crystal, space group, theory, remark, mixing energy relative to BeHg₄Se₃Te₂ and BeHg₄Se₃S₂ in the Imm2 structure [meV atom⁻¹]
Be2Hg8Se6TeS3, C2, GGA-PBEsol, -, 6.328
BeHg₄Se₃TeS, C2, B1WC, doubtful: it includes the strain energy of another functional's geometry, -0.683